Calculated properties

Compound; Case; Method; Remark; C 1s XPS peak shift in binding energy, referenced to C with bonds to 2 H, N and C in Hf(NEtMe)4 vapour [eV]
α-cristobalite SiO2(101) with 4.9 single silanols per nm²; "C atom (in C6H19HfN4; bonded to 2 H, N and C; one of 2 alike) of the adsorbed product of the step O-Hf(NEtMe)3* + N2H4 → O-Hf(NEtMe)2(NHNH2)* + HNEtMe (earlier: Hf(NEtMe)4 binds at O-H and loses NEtMe as HNEtMe), coverage 0.61 per nm²"; PBEsol ΔSCF on r2SCAN+rVV10 geometries; "not checked against measurements; the product may have lower forms"; -0.09